r2SCAN ΔSCF run on elemental silicon (Si), Y_i center, charge +3, atom: Y with 10 Si at 2.60 to 2.86 Å, part of the defect (remark: such values missed their lab check, which had only other elements; one k-point can split like atoms by about 0.3 eV; less sure, as charge may have moved towards the hole) finished: core-level Y 3d binding-energy shift (relative to Y on Si's site at charge -1) = 0.31 eV, final-state (screening) part of the Y 3d shift (relative to Y on Si's site at charge -1) = -0.12 eV
PBE0-D3(BJ)//ωB97X-D3(BJ) run on the gas-phase dissociative ionization e⁻ + Zr(NMe2)3(OSiH3) → Zr(NMe2)3 + SiH3O⁺ (rearranged) + 2 e⁻ (remark: not checked against measurements) finished: thermochemical threshold energy at 0 K = 11.96 eV
DFT-r2SCAN run on amorphous Ga-Zn-O with Ga:Zn = 5:1, Zn atom (bonded to 4 O; 3.65 Å from the defect) at interstitial H (charge +1; as a hydroxyl; nearest metals Ga at 2.5 Å, Ga at 2.6 Å, Ga at 3.1 Å, Ga at 3.4 Å and Ga at 3.5 Å) (remark: such values missed their lab check; a learned potential made the glass) finished: quadrupole coupling C_Q of ⁶⁷Zn = 30.9 MHz, field-gradient asymmetry η = 0.24
PBEsol on r2SCAN geometries run on m-phase HfO2(010) film between TiN(001) contacts with 3.7 added oxygen atoms per square nanometer, H on O's site (2.0 Å into the monoclinic HfO2(010) from the electrode's outer plane; nearest its centre are H at 0.0 Å, Ti at 2.1 Å and Hf at 2.2 Å) in a stack (remark: atoms' shifts narrowly missed their lab check; one small model of the interface) finished: initial-state O 1s binding-energy shift caused by the defect (one atom 3.1 Å from the defect's centre, the lower in value of 2 sorts there) = -0.08 eV, initial-state O 1s binding-energy shift caused by the defect (one atom 3.1 Å from the defect's centre, the higher in value of 2 sorts there) = 0.01 eV, initial-state Ti 2p binding-energy shift caused by the defect (one atom 3.2 Å from the defect's centre) = -0.01 eV